Simulation summary

(100)-oriented tetragonal BaAu₂AgGa surface in I-4m2, 4.4-Å-thick slab by r2SCAN+SOC (remark: doubtful: it includes the strain energy of another functional's geometry) -> surface energy 0.73 J/m²
NiAl4 in I4/mmm, (110) surface, 3.9 Å film by r2SCAN -> surface energy 1.47 J/m²
(100)-oriented monoclinic Mg₂Pd₂In₃ surface in C2/m, 9.1-Å-thick slab by PBEsol -> surface energy 0.99 J/m²
Ti4Ru in R-3m, (10-10) surface, 7.7 Å film by HSE06 (remark: doubtful: it includes the strain energy of another functional's geometry) -> surface energy 2.50 J/m²
LuBiO3 in R3c, (11-20) surface, 5.9 Å film by BEEF-vdW (remark: doubtful: it includes the strain energy of another functional's geometry) -> surface energy 0.72 J/m²
BaV2O6 in P21/c, (010) surface, 7.9 Å film by r2SCAN -> surface energy 0.67 J/m²
Ba2PI in R-3m, (11-20) surface, 4.7 Å film by vdW-DF-C09 (remark: doubtful: it includes the strain energy of another functional's geometry) -> surface energy 0.64 J/m²
(100)-oriented tetragonal Nb₇Mo surface in I4/mmm, 6.9-Å-thick slab by r2SCAN+D3(BJ)-ATM -> surface energy 2.63 J/m²
GdNbO4 in P2/c, (001) surface, 10.6 Å film by HSE06 (remark: doubtful: it includes the strain energy of another functional's geometry) -> surface energy 0.88 J/m²
(001)-oriented orthorhombic V₃B₃C surface in Cmcm, 4.4-Å-thick slab by optB88-vdW (remark: doubtful: it includes the strain energy of another functional's geometry) -> surface energy 3.68 J/m²
(11-20)-oriented trigonal PdAuSnSb surface in P3m1, 4.2-Å-thick slab by LDA (remark: doubtful: it includes the strain energy of another functional's geometry) -> surface energy 0.80 J/m²
(010)-oriented orthorhombic ordered Hf₀.₅Ti₀.₅N surface in Pmmn, 4.4-Å-thick slab by r2SCAN -> surface energy 1.59 J/m²